{"formula": "ordered In0.75Al0.25As", "sg": "No. 160", "xc": "HSE06 hybrid DFT", "volume [Å3/atom]": 27}
{"formula": "Pb2ZrO6", "sg": "No. 136", "xc": "r2SCAN meta-GGA", "remark": "no self-trapped carrier was found", "energy gain on self-trapping of an excess electron [eV]": 0.00}
{"formula": "Cs2Li2SiO4", "sg": "No. 2", "xc": "r2SCAN meta-GGA", "volume [Å3/atom]": 16}
{"formula": "ScInS2", "sg": "R-3m", "xc": "HSE06 hybrid DFT", "calculated bandgap [eV]": 0.8}
{"formula": "Y7Ir6", "sg": "No. 139", "case": "spin-unpolarized", "xc": "r2SCAN meta-GGA", "theoretical density [g/cm3]": 10.64, "cohesive energy [eV/atom]": 6.33, "density of states at the Fermi energy [per eV per atom]": 0.401}
{"formula": "Hg3In2O6", "sg": "No. 193", "xc": "a learned potential, on slabs that it relaxed and DFT didn't", "area-weighted surface energy of the Wulff shape (MLIP-relaxed slabs, no DFT relaxation) [J/m2]": 0.63, "area fraction of the dominant facet family in the Wulff shape (MLIP-relaxed slabs, no DFT relaxation) [%]": 44, "equilibrium morphology flatness from MLFF-optimised slabs without DFT re-optimisation": 1, "Wulff shape elongation (MLIP-relaxed slabs, no DFT relaxation)": 2.03, "sphericity of the equilibrium crystal shape from slabs relaxed with a machine-learning potential rather than DFT": 0.89}
{"formula": "ZnTeO3", "sg": "No. 62", "xc": "DD-r²SCANH with spin-orbit coupling", "calculated bandgap [eV]": 5.0}
{"formula": "BiAlHf2Ti4O16", "sg": "No. 13", "xc": "r²SCAN+rVV10", "formation enthalpy [eV/atom]": -3.1}
{"formula": "Zn5OF4", "sg": "I41/amd", "xc": "r2SCAN meta-GGA", "volume [Å3/atom]": 19}
{"formula": "CaY5Si6Te18", "sg": "No. 1", "xc": "r²SCAN+rVV10", "volume [Å3/atom]": 33}
{"formula": "KVO2(OH)2", "sg": "Fdd2", "xc": "G0W0@r²SCAN", "smallest direct energy gap from single-shot GW with r²SCAN orbitals and eigenvalues [eV]": 6.99, "r2SCAN-based G0W0 direct–fundamental gap difference [eV]": 0.00}
{"formula": "BaSr2La9Cu6N12", "sg": "No. 38", "case": "species: N2", "xc": "r2SCAN meta-GGA", "mean ΔE for complete N2 loss [eV per molecule]": 5.05, "maximum mass loss as N2 [%]": 8.0}
{"formula": "Ta4RePt2", "sg": "No. 129", "xc": "r2SCAN meta-GGA", "magnetization M [μ_B/atom]": 0.0}
{"formula": "Cs3WAsSe3", "sg": "Pnma", "case": "(001) surface", "xc": "r2SCAN meta-GGA", "γ_surf [J/m2]": 0.2}
{"formula": "Zn4GaAl5S12", "sg": "P1", "case": "(10-1) surface", "xc": "r2SCAN meta-GGA", "γ_surf [J/m2]": 0.6}
{"formula": "Ni3Ga3Al", "sg": "Ia-3d", "xc": "HSE06 hybrid DFT", "calculated bandgap [eV]": 0.0}
{"formula": "KNaMgSnSe4", "sg": "No. 89", "xc": "r²SCAN+rVV10", "theoretical density [g/cm3]": 4.18, "cohesive energy [eV/atom]": 3.37}
{"formula": "NbMoBC", "sg": "Cmcm", "xc": "r2SCAN meta-GGA", "volume [Å3/atom]": 11}
{"formula": "La3O4(NO3)", "sg": "No. 65", "xc": "r2SCAN meta-GGA", "theoretical density [g/cm3]": 4.93, "signed distance to the hull of all other phases (positive above) [meV atom⁻¹]": 11, "cohesive energy [eV/atom]": 5.98}
{"formula": "Zr4ON3", "sg": "No. 65", "xc": "r2SCAN meta-GGA", "volume [Å3/atom]": 12}
{"formula": "MgHfO3", "sg": "No. 161", "xc": "r²SCAN+U", "volume [Å3/atom]": 11}
{"formula": "Tl3CdBr2Cl3", "sg": "No. 12", "case": "(10-1) surface plane", "xc": "r²SCAN+rVV10", "γ_surf [J/m2]": 0.2}
{"formula": "CsHf4O7N", "sg": "C2/c", "xc": "DFT (PBEsol)", "theoretical density [g/cm3]": 7.13, "signed distance to the hull of all other phases (positive above) [meV atom⁻¹]": 39}
{"formula": "cubic AlF3", "case": "(110) surface plane", "xc": "r2SCAN meta-GGA", "γ_surf [J/m2]": 1.0}